First-principles data

crystal  space group  case  method  result
BaYO2  R-3m  (10-11) surface  r2SCAN+rVV10  work function φ 2.79 eV
ErSiZn  P63/mmc  -  r2SCAN  area-weighted mean surface energy from the Wulff construction 1.34 J/m2; flatness of the equilibrium crystal habit 1.09; elongation of the equilibrium crystal shape 1; sphericity of the equilibrium crystal shape 0.93; formation energy ΔE_f for a 5 nm crystallite -0.488 eV atom⁻¹